{"compound": "amorphous In-Zn oxide (In:Zn = 5:1)", "system": "In atom (bonded to 5 O; 3.78 Å from the defect) at an O vacancy holding one H (charge -1; as H on metal; the missing O was bonded to 4 In; nearest metals In at 1.7 Å, In at 2.4 Å, In at 2.4 Å, In at 2.8 Å and Zn at 3.4 Å)", "method": "LAK on r2SCAN geometries", "remark": "such values missed their lab check, which had only other elements; a learned potential made the glass; metals trap two of the electrons, and in HSE06 such forms are almost never as stable as charge +1", "indium-115 quadrupolar coupling C_Q [MHz]": -329}